First-principles data

| crystal | space group | system | functional | remark | result |
|---|---|---|---|---|---|
| LaNbO4 | P-4m2 | - | MS2 | - | ΔE_f -2.91 eV/atom |
| LaIrP | I41md | -2.25% biaxial strain in the (110) plane | r²SCAN | without LO-TO splitting | highest-frequency Γ mode without LO–TO splitting 354 cm⁻¹ |
| Al3NP2 | I-4m2 | - | SevenNet-l3i5 (machine-learned potential) | - | cell volume per atom 16.3 A^3/atom |
| Tl2InI3 | Cmmm | - | GGA-PBEsol | - | cell volume per atom 35.1 A^3/atom |
| ordered Zn0.8Hg0.2S | I-4m2 | - | Stillinger-Weber (force field) | - | elastic constant C44 21.98 GPa; VRH Poisson's ratio 0.373; v_L (polycrystal) 4.535 km s⁻¹; shear sound speed (polycrystalline) 2.040 km s⁻¹; Debye characteristic temperature from elastic data 249.2 K |
| In3AlAs4 | Pmm2 | - | PBE0@PBE | - | computed electronic band gap 1.46 eV |
| ordered CdS0.8Se0.2 | Imm2 | +2.4% uniaxial deformation along [001], cell otherwise fixed | GGA-PBEsol | - | electron band mass 0.09 mₑ |
| ordered CuCl0.5Br0.5 | P3m1 | - | GFN1-xTB (tight binding) | - | cell volume per atom 22.6 A^3/atom |
| In3As2Sb | Pm | - | MACE-MPA-0+D3(BJ) (machine-learned potential) | - | ΔE_f -0.12 eV/atom |
| Si | Pm-3m | - | GGA-PBEsol | - | density of states within about 0.2 eV of the Fermi energy 0.425 states/eV per atom; mean magnitude of the group velocity on the Fermi surface 13.19 10⁵ m/s |
| MgFe3O2F6 | P21/c | - | PBE+U | - | cell volume per atom 11.8 A^3/atom |
| Cd2ZnS2Se | I-4m2 | ε_biax = +1% in the (001) plane, all other strains zero | PET-OMat-S (machine-learned potential) | - | ΔE vs. the undeformed cell 1.760 meV per atom; mean in-plane stress σ_∥ (positive = tensile) 1.096 GPa |